Calculated properties

We ran G0W0 with the Bethe-Salpeter equation (from r²SCAN) on cubic calcium titanate (space group Pm-3m) and found that its lowest G₀W₀-BSE excitation energy at Q = 0 is 4.05 eV and its theoretical exciton binding energy E_b accounted for in the optical band gap is 0.20 eV. When Sc4AlN4 (space group I4/mmm) is calculated with r2SCAN meta-GGA, the magnetic moment is 0.00 μB/atom. We ran phonons at Γ and the response to a field (r²SCAN+rVV10) on NaAlSbAs3 (space group Pnma) (temperature: 600, bands: hse06, carriers: electrons, doping: 19) and found that its relative permittivity ε_r (static, AMSET input) is 16.8 and its effective POP energy is 16 meV. When KCuTe (space group P6_3/mmc) is calculated with HSE06 with spin-orbit coupling, the difference between the direct and fundamental band gaps (HSE06+SOC) is 0.00 eV and the decrease in the HSE06 bandgap on including SOC is 0.18 eV.